[ωB97M-V//ωB97X-D3(BJ)] gas-phase dissociation Co(CO)(NO)(CNMe)⁺ → Co(CO)(NO) + CNMe⁺, CNMe: methyl isocyanide (remark: not checked against measurements; spin-contaminated): dissociation energy D_0 = 6.51 eV
[r2SCAN ΔSCF on r2SCAN+rVV10 geometries] bare Si(100) in the p(2×2) buckled-dimer reconstruction, surface Si atom (bonded to 3 Si, and to Ti of the adsorbate; 0.1 Å below the adsorbate-free surface's top heavy atom; one of 2 alike) beside reacted TiBr4 (split into Br3Ti (on Si) and Br (on Si)), surface coverage 0.85 nm⁻² (remark: its lab check passed, but had no case like this; other products may be lower): binding energy Eb of the silicon 2p3/2 level with respect to the vacuum level of the surface without adsorbates (calibrated to one measured line) = 104.06 eV, Si 2p3/2 BE shift from the substrate signal = -0.19 eV, Si 2p3/2 initial-state shift vs. the substrate line = 0.00 eV, ΔBE_final(Si 2p3/2) vs. substrate peak = -0.19 eV